With r2SCAN meta-GGA, we obtain for a sheet of HfSnPt2S8 an enthalpy of mixing from the two-dimensional end members HfPtS₄ and SnPtS₄ of the same structure type of 18.89 meV per atom.